* Pb₂Se₅ [C2, monoclinic], level: amset-hse06, length: 12, thickness: 3, oxide: 0.7, gates: 2, supply: 0.6, off: -8: DEVSIM and ngspice, from AMSET on HSE06's bands ring oscillator stage delay 7.7 ps, energy dissipated per ring stage in one oscillation period 2.62 fJ